At the r2SCAN+D3(BJ)-ATM level, the (010) facet of Ba$_6$NO$_3$F$_2$ (space group #12) (5.9-Å-thick slab) shows a WF of 2.20 eV.
At the HSE06 level, a film with its surfaces parallel to the (110) planes of titanium niobium antimonide (Ti$_2$NbSb) (~10 Å thick, indexed on the ordered crystal's axes, outermost Sb replaced by Bi) shows a WF of 4.20 eV.
At the MS0 level, the (100) facet of intermetallic CaMgGa$_2$Al (space group #119) (8.5-Å-thick slab) shows a WF of 3.75 eV.
According to AM05, the (11$\bar{2}$0) facet of intermetallic Ag$_3$Al (space group #187) (4.3-Å-thick slab) has a WF of 4.18 eV.
At the r2SCAN+rVV10 level, the (10-10) surface of NiAuSn6 (space group R-3) (9.2 Å film) shows a WF of 4.16 eV.
According to LDA, the (110) facet of intermetallic Sr$_2$MgAu (space group #123) (8.1-Å-thick slab) has a WF of 2.84 eV.
According to r2SCAN+SOC, the (101) surface of La2Rh2Pd (space group P4/mbm) (3.4 Å film) has a WF of 2.54 eV.
At the r2SCAN level, the (110) surface of Ti5Mo3 (space group P4/mmm) (11.2 Å film) shows a WF of 4.54 eV.
According to MS-PBEl, the (100) facet of niobium tungsten silicide (Nb$_2$WSi$_2$) (space group #127) (13.1-Å-thick slab) has a WF of 4.29 eV.
At the PBEsol level, the (100) facet of zirconium nitride (Zr$_3$N$_2$) (space group #71) (9.8-Å-thick slab) shows a WF of 3.08 eV.
At the HSE03 level, the (11-20) surface of VSnO2 (space group R-3m) (7.6 Å film) (remark: doubtful: this k-mesh is coarse for a metal) shows a WF of 3.92 eV.
According to HSE06, a (001) film of TiPSe (about 12 Å thick (on the ordered crystal's own axes), with Te for the outermost Se) has a WF of 4.89 eV.
At the r2SCAN level, a (0001) film of Mn2Ga2Sn (about 15 Å thick (on the ordered crystal's own axes), with Al for the outermost Ga) shows a WF of 4.26 eV.
At the MGGAC level, the (110) facet of intermetallic NbNiCuAl (space group #216) (8.5-Å-thick slab) shows a WF of 4.72 eV.
At the PBEsol level, a film with its surfaces parallel to the (101) planes of intermetallic Pt$_4$Ag (approximately 10 Å thick, {531} in cubic notation, with nickel replacing the outermost platinum) shows a WF of 4.91 eV.
According to r2SCAN, the (100) facet of intermetallic LaPdCuSn$_2$ (space group #129) (9.0-Å-thick slab) has a WF of 4.13 eV.